Task: estimate the r2SCAN meta-GGA result for a substitutional I impurity at the Te site (site 2 of 5) in La4 Sb1 Te7 in P-4m2, #115 (1 in every 14 substituted).
Answer: lattice constant a 4.558 Å, cell length c 18.71 Å, average distance from the dopant site to its 8 nearest neighbors 3.323 Å and per-atom volume change ΔV/V0 0.782 %

Task: estimate the r2SCAN meta-GGA result for a substitutional S impurity at the N site in N2 Nb1 Ta1 in P-3m1, #164 (25% S doping).
Answer: lattice constant a 2.985 Å, cell length c 6.165 Å, average distance from the dopant site to its 6 nearest neighbors 2.507 Å and per-atom volume change ΔV/V0 9.820 %

Task: estimate the DFT (PBEsol) result for a substitutional Pt impurity at the Ge site in Heusler FeCo2Ge in Fm-3m, #225 (12.5% Pt doping).
Answer: lattice constant a 5.661 Å, average distance from the dopant site to its 8 nearest neighbors 2.549 Å and per-atom volume change ΔV/V0 0.583 %

Q: What does r2SCAN meta-GGA give for In8Sn3 in C2/m?
A: The lattice constant a is 10.93 Å, the b lattice parameter is 4.825 Å, the cell length c is 11.38 Å, the density is 7.231 g/cm3, the mean nearest-neighbor separation is 3.274 Å and the angle β between the conventional lattice vectors a and c is 102.5 degrees.

Task: estimate the HSE06 hybrid DFT result for Zn3GeTe2F6 in C2.
Answer: lattice constant a 13.14 Å, b lattice parameter 7.060 Å and cell length c 4.580 Å

Task: estimate the r2SCAN meta-GGA result for Cu2 Ge1 Se1 Te2 in Imm2, #44.
Answer: lattice constant a 4.237 Å, b lattice parameter 12.42 Å, cell length c 5.707 Å, density 5.905 g/cm3, mean nearest-neighbor separation 2.474 Å and smallest interatomic separation 2.403 Å

Q: What does r2SCAN meta-GGA give for Ga substituting for In in PtIn2 in Fm-3m (1 in 16)?
A: The lattice constant a is 6.378 Å, the average distance from the dopant site to its 4 nearest neighbors is 2.681 Å and the per-atom volume change ΔV/V0 is -1.187 %.

Q: What does DFT (PBEsol) give for Ac2 H4 S1 in R-3m, #166?
A: The lattice constant a is 4.152 Å and the cell length c is 22.44 Å.